- GeNSnSr$_2$ in P2$_1$/m, #11: r²SCAN+rVV10 hyperbolic spectral bandwidth Δ(ħω) 0.42 eV, average interband ε₂ between 800 and 2500 nm 5.1
- potassium neptunium vanadium sulfide (K$_4$Np$_3$VS$_8$) in R$\bar{3}$m, #166: r²SCAN+rVV10 magnitude of m$_s$(Np) with SOC 3.29 Bohr magnetons, magnitude of m$_s$(V) with SOC 2.47 Bohr magnetons, total spin magnetization with SOC 13.61 μB per formula unit
- GeNSc$_3$ in Pm$\bar{3}$m, #221: r²SCAN imaginary part of the dielectric constant due to interband transitions at 3 eV 9.8, imaginary part of the dielectric constant due to interband transitions at 5 eV 11
- intermetallic SrAuIn$_6$ in P4/mmm, #123: r²SCAN imaginary part of the dielectric constant due to interband transitions at 0.5 eV 58, imaginary part of the dielectric constant due to interband transitions at 0.75 eV 38, imaginary part of the dielectric constant due to interband transitions at 1 eV 32, imaginary part of the dielectric constant due to interband transitions at 1.25 eV 29, imaginary part of the dielectric constant due to interband transitions at 1.5 eV 30, imaginary part of the dielectric constant due to interband transitions at 2 eV 24
- Na$_5$Cm$_4$Si$_4$O$_{17}$ in I$\bar{4}$, #82: r²SCAN first-neighbor distance r(Si–O) 1.63 Å, nearest-neighbour distance d(Cm–O) 2.32 Å, first-neighbor distance r(Na–O) 2.38 Å
- yttrium manganese cobalt boride (YMnCoB$_2$) in I$\bar{4}$m2, #119: r²SCAN mean Bader atomic volume of yttrium 13.8 Å^3, mean Bader atomic volume of manganese 10.6 Å^3, mean Bader atomic volume of cobalt 11.8 Å^3, mean Bader atomic volume of boron 12.2 Å^3
- Al$_3$Ca$_3$NbO$_{14}$Si$_2$ in P321, #150: r²SCAN CBM effective mass 3.70 m_0
- intermetallic LaPd$_5$Ga$_2$ in Immm, #71: r²SCAN DOS at E$_F$ 0.44 per eV per atom
- intermetallic CaPtGaAl$_2$ in I4mm, #107: r²SCAN CIE 1976 lightness 83, CIELAB a* 1, CIELAB b* (+ yellow, − blue) 7, chroma (C*$_{ab}$) 7
- Al$_2$Ge$_2$O$_7$ in C2/m, #12: r²SCAN + SOC valence-band spin splitting 0.00 meV, spin-splitting coefficient α$_{VB}$ 0.00 eV Å, conduction-band spin splitting 0.00 meV, spin-splitting parameter α of the conduction band 0.00 eV Å
- intermetallic MgIn$_6$Sn in P4/mmm, #123: r²SCAN In 5s projected DOS at the Fermi level (states/eV per In atom) 0.14, In 5p projected DOS at the Fermi level (states/eV per In atom) 0.34, Sn 5s projected DOS at the Fermi level (states/eV per Sn atom) 0.11, Sn 5p projected DOS at the Fermi level (states/eV per Sn atom) 0.52
- Rb3AuI2 in Immm: HSE06 computed minimum direct band gap 3.98 eV, bandgap calculated with spin–orbit coupling (SOC) 3.91 eV, computed smallest direct gap including spin–orbit coupling (SOC) 3.91 eV